Simulation summary

formula & space group & system & theory & remark & result \\
\hline
amorphous HfO2 with 6.7 OH/nm² & - & reaction HfCl4 → HfCl3* + Cl* at a full inhibitor layer of butanethiol (bound by BuSH + OH* → C4H9S* + H2O; 3.3 per nm²), simulation cell cross-section 1.19 nm² & HSE06-D3(BJ)//r2SCAN+rVV10 & not checked against measurements; an unconfirmed saddle; one patch of a glass that a learned potential made & E_TS − E(separated reactants) -1.04 eV; surface reaction barrier starting from the adsorbed state 0.64 eV; ΔE_TS = E_TS(with inhibitor) − E_TS(without inhibitor), best site on each surface 1.33 eV \\
the reaction RuOF4(g) + 1/2 CH3CH(CH3)OH(g) → Ru(s) + 3/2 CF2O(g) + 3/2 H2(g) + HF(g) & - & - & CCSD(T) with measured sublimation enthalpies & - & heat of reaction at 298 K (ΔH) -3.41 eV \\
amorphous In-Ga oxide (In:Ga = 1:5) & - & O atom (bonded to 3 Ga at 1.88 to 2.05 Å), defect-free, quenched sample 1 & HSE06 on r2SCAN geometries & such values missed their lab check; a learned potential made the glass & ¹⁷O QCC (C_Q) 3.19 MHz \\
SiH3(NiPr2) adsorption complex on clean Cu(111) & - & molecularly adsorbed at 1.14 per nm² & r2SCAN+rVV10 & at best metastable, as a reacted form is lower in r2SCAN+rVV10 & surface deformation energy 0.06 eV; E(adsorbate in adsorbed geometry) − E(relaxed free adsorbate) 1.29 eV; E_int between the deformed adsorbate and surface -2.54 eV; nonlocal vdW term of the adsorption energy -0.71 eV \\
SiMe2(NMe2)2 adsorbed on Mo(110), with half a layer of O in threefold hollows (2×1) & - & coverage 0.89 per nm², intact & r2SCAN+rVV10 & - & surface deformation energy 0.50 eV; E(adsorbate in adsorbed geometry) − E(relaxed free adsorbate) 2.28 eV; E_int between the deformed adsorbate and surface -3.96 eV; nonlocal vdW term of the adsorption energy -1.04 eV \\
gaseous HO2⁺ & - & triplet, cation of: hydroperoxyl radical & ωB97X-D3(BJ) & - & harmonic frequency ω_1 (of 3 modes, lowest first) 1079 cm⁻¹; harmonic frequency ω_2 (of 3 modes, lowest first) 1537 cm⁻¹; harmonic frequency ω_3 (of 3 modes, lowest first) 3199 cm⁻¹ \\
a single W adatom on W(110) with Ni in a quarter of its top layer & - & - & RPBE & not checked against measurements; the added element's arrangement is assumed & minimum activation energy for surface diffusion by hopping 1.347 eV; surface exchange barrier 1.367 eV \\
low quartz (silica) & - & interstitial Au atom, charge +2, spin 1/2, about C2 symmetry, nucleus: O with 2 Si at 1.64 to 1.66 Å, 2.47 Å from the atom with the most spin, mean of 2 alike & r2SCAN on HSE06 geometries & in a test radical the isotropic part was over 25% off the all-electron value & ¹⁷O A_iso -33.5 MHz; ¹⁷O dipolar hyperfine coupling T (A∥ = a_iso + 2T) -14.7 MHz \\
bare (100) face of TiN & - & surface Ti atom (bonded to 5 N, and to C of the adsorbate; 0.1 Å below the adsorbate-free surface's top heavy atom; one of 2 alike) beside intact adsorbed benzaldehyde, 0.86 nm⁻² coverage & PBEsol ΔSCF on r2SCAN+rVV10 geometries & its lab check passed, but had no case like this; its calibration, in a metal, may not carry over & Ti 2p3/2 XPS peak position on a Fermi-referenced binding-energy scale calibrated with one measured line 454.87 eV \\
intermediate in the aqueous oxidation of the Ge-H bond of Ge(GeH3)2F-H (a cluster model of germanium) by peracetic acid & - & 3 further explicit waters, etchant at 1 mol/L, multistep oxidation; at this point: adduct & ωB97M-V/SMD//B3LYP-D4 & - & Ge(central)–H(leaving) Wiberg index 0.94; charge of the central Ge in Knizia's intrinsic atomic orbital scheme 0.58 e; q_IAO(leaving H) -0.08 e; Wiberg bond index of the newly formed Ge–O bond 0.17 \\
disilicon dinitride oxide (Si2N2O) & Cmc2_1 & antisite N on the O sublattice, charge 0, spin 1/2, about Cs symmetry, nucleus: N with 2 Si at 1.70 Å, part of the defect and with the most spin & HSE06 & - & isotropic part of the nitrogen-14 hyperfine tensor 25.9 MHz; ¹⁴N dipolar HFCC A_dip (A∥ = A_iso + 2A_dip) 37.9 MHz; ¹⁴N NQCC 5.48 MHz; quadrupole asymmetry parameter 0.51; net unpaired spin inside the atomic Voronoi polyhedron 0.825 electrons; site-projected net spin of s character (PAW sphere) 0.019 electrons \\
glassy InGaZnO4 & - & O atom (bonded to 2 In and 2 Zn; 2.95 Å from the defect) at interstitial H (charge -1; as a hydroxyl; nearest metals Zn at 2.4 Å, Ga at 2.4 Å, Zn at 2.7 Å, In at 3.1 Å and In at 3.3 Å) & r²SCAN & not checked against measurements; a learned potential made the glass; metals trap two of the electrons, and in HSE06 such forms are almost never as stable as charge +1; includes a lasting rearrangement of the glass; without the cell's charged background, about 0.2 eV higher per unit of positive charge; with the core hole its sign may differ & initial-state O 1s binding energy relative to the average for oxygen in the defect-free film -0.08 eV; ΔE_B(O 1s, initial state) with respect to the same site in the defect-free cell -0.44 eV \\